1. C₂₆H₃₄Cl₄NOPPd (space group P1): r2SCAN+rVV10 shifted to the HSE06 gap n_∞ 1.77, high-frequency dielectric constant 3.14, refractive index at 589 nm 1.82, birefringence in the long-wavelength limit 0.140, double refraction for 589 nm light 0.171, V_d 19
2. Au₄Pt₂Ca (space group I4/mmm): r²SCAN formation enthalpy -0.41 eV/atom
3. tolbachite (copper(II) chloride): r2SCAN+U+rVV10 main component V_zz of the EFG tensor at Cu -13.2 ×10²¹ V/m², η of the EFG at Cu 0.03, Cu quadrupolar coupling constant C_Q (absolute value) 70.3 MHz, highest nuclear quadrupole resonance frequency of copper 35.2 MHz, main component V_zz of the EFG tensor at Cl -10.9 ×10²¹ V/m², η of the EFG at Cl 0.33
4. AgSrSeBr (space group R3̄m): r2SCAN+rVV10 main component V_zz of the EFG tensor at Se 1.23 ×10²¹ V/m², η of the EFG at Se 0.00, main component V_zz of the EFG tensor at Br -1.52 ×10²¹ V/m², η of the EFG at Br 0.00, Br quadrupolar coupling constant C_Q (absolute value) 11.4 MHz, highest nuclear quadrupole resonance frequency of bromine 5.68 MHz
5. Ga₄AuRhY₂ (space group Amm2): r²SCAN ε_2^inter(3 eV) 15, ε_2^inter(5 eV) 9.6
6. CrFeLi₄O₆ (space group P1): r2SCAN+U formation enthalpy -2.05 eV/atom
7. Nb₂K₄Si₈O₂₃ (space group P1̄): r²SCAN K_0 52 GPa
8. Mn₂PO₄Cl (space group Pna2₁): r2SCAN+U largest local spin moment inside an integration sphere 4.21 μB, average spin splitting within 1 eV below the valence band maximum 0.020 eV, average spin splitting in the lowest 1 eV of unoccupied states 0.007 eV, energy by which the best altermagnetic configuration is favored over the best non-altermagnetic one 0.4 meV per magnetic atom
9. Ba2Co(AsO4)2 (space group P-1): HSE06 calculated minimum direct band gap 4.73 eV
10. Bi4Mg(P2O7)4 (space group P1): r²SCAN average volume per atom 14.7 A^3/atom
11. Pb2YAlS5 (space group Cmc21): r²SCAN calculated bandgap 2.18 eV
12. InCuPtPd (space group Pmmm): r²SCAN total DOS at the Fermi energy calculated with SOC 0.22 per eV per atom